Computed values

B2 lead(II) telluride | PBE | theoretical density: 8.788 g cm⁻³ | mean nearest-neighbour distance: 3.451 Å | lattice parameter a: 3.985 Å | shortest distance between lead and a neighbouring atom: 3.451 Å; vs experiment: PbTe (altaite, Fm-3m): density = 8.2 g/cm³ (specific gravity)